Computed values

DFT-r2SCAN run on SrCaAuZn3 [Cm] finished: mean separation ⟨d⟩ between strontium and its 16 closest neighbors = 3.418 Å